According to DFT (PBEsol), Ta diffusion along the Rh(111)/Si-terminated 3C-SiC(111) coincidence interface (periodic interface cell with 4:3 surface cells, 30° between the lattices, SiC strain 0.7% × 0.7%) (remark: the same calculation in r2SCAN missed its lab check; an idealized interface) has an E_m of the Ta–vacancy complex on Rh sites, ∥ [-101] of 2.19 eV and an E_m of the Ta–vacancy complex on Rh sites, ∥ [1-21] of 2.19 eV.